formula	symmetry	system	method	remark	heat of formation [eV/atom]
MgZn₂Se₃	Imm2, #44	-	DFT (PBE)	doubtful: it includes the strain energy of another functional's geometry	-0.9
MgH2WO5	P-1	-	DFT (PBEsol)	-	-2.0
ordered Mg₀.₅Zn₀.₅Te	P3m1, #156	-	DFT (PBEsol)	-	-0.6
ordered In₀.₃₇₅Ga₀.₆₂₅Se	Cm, #8	freestanding sheet, 1-layer	PBE+D3	doubtful: it includes the strain energy of another functional's geometry	-0.5
In₄AlGaSe₆	-	freestanding sheet	PET-MAD-S 1.6 (machine-learned potential)	-	-0.7
ordered Ge₀.₅Sn₀.₅O₂	Pmn2₁, #31	-	MACE-MPA-0+D3(BJ) (machine-learned potential)	-	-1.9
RuRh₃Ni₂	C2/m, #12	-	SevenNet-0 (machine-learned potential)	-	0.1
ordered Hf₀.₇₅Zr₀.₂₅Se₀.₅S₀.₅Te	Cm, #8	-	rSCAN	doubtful: it includes the strain energy of another functional's geometry	-1.3